First-principles data

| crystal | symmetry | system | method | remark | result | measured |
|---|---|---|---|---|---|---|
| BaTiN2 | P4/nmm | - | DFT (LDA) | - | Voigt–Reuss–Hill shear modulus 51.76 GPa; Young's modulus E in the Hill approximation 136.4 GPa; elastic tensor component C11 210.4 GPa; elastic tensor component C12 153.1 GPa; elastic tensor component C13 70.64 GPa | - |
| RbMgTlF4 | I4mm | biaxial ε∥ = +2.4%, (001) plane | hybrid DFT (HSE06) | - | theoretical min. direct gap 5.521 eV | - |
| Cu2SnSeTe2 | Cmc2_1 | - | DFT-PBEsol | metallic, and in good metals electrons carry most of the heat; the lattice part leaves out scattering by electrons, so may be too high | minimum optical phonon frequency ω_min at the Γ point (imaginary modes negative) 30.78 cm-1; direction-averaged lattice contribution to the thermal conductivity at 300 K 4.383 W/m·K; mean phonon thermal conductivity κph at 300 K, excluding phonon-isotope scattering 4.447 W/m·K | - |
| Zr2Ni4ZnAl | P-3m1 | - | DFT (r2SCAN) | - | cell length a 4.068 Å; cell parameter along the c axis 8.019 Å; ρ 7.362 g/cm3; mean nearest-neighbour distance 2.502 Å | - |
| ordered Sn0.2Ge0.4Si0.4 | Imm2 | - | DFT (LDA) | doubtful: it includes the strain energy of another functional's geometry | enthalpy of formation 0.08 eV per atom | - |
| S | P3221 | +1.2% shear strain between [1-100] and [11-20] | HSE06+D3 | - | theoretical min. direct gap 3.635 eV; strain energy Es 0.020 meV/atom; shearing stress 0.040 GPa | - |
| InGa2AsSb2 | P3m1 | -1.5% biaxial strain in the (10-10) plane | DFT (r2SCAN) | - | mean density of states in a window of roughly ±0.2 eV centred on EF 0.046 states/eV per atom; strain energy Es 4.291 meV/atom; average in-plane stress (σxx + σyy)/2 (tensile > 0) -1.624 GPa | - |
| Ti2NbV2Fe | C2/m | -4.5% (100) biaxial strain, out-of-plane dimension fixed | DFT-PBEsol | - | strain energy Es 82.59 meV/atom; average in-plane stress (σxx + σyy)/2 (tensile > 0) -22.08 GPa | - |
| Mg3Hf2TiIr3Al3 | Imm2 | biaxial ε∥ = +0.75%, (001) plane | MACE-MPA-0 (machine-learned potential) | - | volume per atom 16.2 Å³ per atom | - |
| ordered Mg0.25Cd0.25Hg0.5Se | Pm | - | DFT-PBEsol | - | enthalpy of formation -0.54 eV per atom | - |
| NaAl2S3I | Cm | biaxial ε∥ = -0.75%, (001) plane | DFT (r2SCAN) | - | longest center-to-vertex distance in the Na coordination polyhedron 2.787 Å; lattice strain Δd/d0 of the (001) planes 0.526 % | - |
| NbMoSi2 | Imm2 | - | DFT (r2SCAN) | - | theoretical VBM–CBM gap 0.00 eV | - |
| Bi5SbWO12 | P1 | - | DD-PBE0 | - | theoretical min. direct gap 3.568 eV | - |
| PdIn2 | Fm-3m | - | r²SCAN+SOC | - | enthalpy of formation -0.48 eV per atom | - |
| BaSrMg | Imma | - | PET-MAD-S 1.6 (machine-learned potential) | - | minimum optical phonon frequency ω_min at the Γ point (imaginary modes negative) 23.49 cm-1 | - |
| In2SbTe | P4/mmm | - | DFT (LDA) | - | enthalpy of formation -0.17 eV per atom | - |
| rhombohedral Bi2Te3 | - | - | vdW-DF-C09 | without LO-TO splitting | top zone-centre optical mode 148 cm-1 | highest zone-centre phonon = 134 cm⁻¹ (single crystal, 298 K, A1g Raman mode, bulk, Raman spectroscopy) |
| SrSiN2 | I-42d | - | r²SCAN+rVV10 | - | direction-averaged hole mass mh (harmonic mean) 1.250 mₑ | - |
| Si4C3Ge | P-43m | biaxial ε∥ = -3%, (001) plane | DFT (r2SCAN) | - | strain energy Es 24.43 meV/atom; average in-plane stress (σxx + σyy)/2 (tensile > 0) -10.64 GPa | - |
| GaBNAs | P-6m2 | biaxial ε∥ = -1%, (0001) plane | rev-vdW-DF2 | doubtful: the gap is so narrow that the bands may be crossed or inverted | theoretical min. direct gap 0.319 eV | - |
| MoIr5 | Cmmm | at p = 8 GPa | DFT (r2SCAN) | - | minimum optical phonon frequency ω_min at the Γ point (imaginary modes negative) 107.8 cm-1 | - |
| ordered P2Se0.5S0.5 | P-1 | - | r²SCAN+D3(BJ) | - | average bond length from S to its 2 closest atoms 2.163 Å | - |
| Ti3WIr2 | P4/mmm | - | DFT (LDA) | - | theoretical VBM–CBM gap 0.00 eV | - |
| Sc3AuZn3Si2 | P-62m | - | r²SCAN+SOC | - | volume per atom 16.9 Å³ per atom | - |